We ran revPBE+D3 on ZnSe and found that its bulk modulus K is 65 GPa. Experiment gives ZnSe (F-43m) a bulk modulus of 62 GPa (zincblende, ultrasonic).